| formula | system | theory | remark | result |
|---|---|---|---|---|
| dangling bond on a Ge atom bound to three Si atoms in the vicinity of the unstrained Si0.75Ge0.25(001)–SiO2 interface | 0.5 Å into the Si0.75Ge0.25 from interface 2, total charge 0, reaction: Ge• + H2 → Ge-H + H | RPBE | one path at one site in one model; the end was held apart, and is no minimum; a doubtful saddle; no saddle lies above both ends; the same calculation in HSE06 missed its lab check | reverse barrier 0.00 eV |
| Zr-substituted InGaZnO4 (R3m, 11.1% of the Zn sublattice, 1.4×10²¹ cm⁻³) | crystal with Ga and Zn in separate layers, periodic array of neutral dopants, at the undoped r2SCAN lattice, no spin-orbit coupling | LAK on r2SCAN geometries | the same calculation in HSE06 missed its lab check | optical band gap widening of the undoped host with the same number of electrons in the rigid-band model 1.854 eV; optical mass m_opt of the unperturbed host bands filled to the same electron concentration 0.627 m₀; unscreened plasmon energy of the undoped host at matched electron density in the rigid-band approximation (RBA) 2.45 eV |
| gas-phase reaction SiH3CH3 → CH4 + SiH2 | - | ωB97M(2)//PBE0-D3(BJ) | not checked against measurements | ΔH_298K of reaction 222.6 kJ mol⁻¹ |
| an O vacancy near the interface of amorphous HfO2 on amorphous In3GaZn2O8 | 4.4 Å into the amorphous HfO2 from interface 1, at a site bonded to 3 Hf | HSE06 | one site in one model; one charge is only metastable; the defect moves or rebonds away from this site; not converged with the cell's size; a lower structure may be missing; this method missed its lab check; includes rebonding | vertical defect level above the valence band edge of amorphous In3GaZn2O8, charge state +1 to +2 1.39 eV; 1D configuration coordinate offset ΔQ, charge states +2/+1 17.0 amu^½ Å |